First-principles data

ωB97X-D3(BJ) run on gas-phase formation of CoH(CO)3 and Al(CH2CHCH2)(CH3)2 from Co(CH2CHCH2)(CO)3 and AlH(CH3)2 via ligand exchange finished: d(Co–H) of the new bond in the first product = 1.50 Å, MBO(Co–H) for the new bond in the first product = 0.70, Co Hirshfeld charge (first product) = -0.07 e, r_Al–C (new bond in product 2) = 2.00 Å, BO_Mayer(Al–C) of the new bond in product 2 = 1.48, Hirshfeld charge of the aluminum atom in the second product = 0.49 e